## Hf6PdGa2 (P-62m), (10-10) surface, 6.7 Å film
HSE06 results
workfunction: 4.08 eV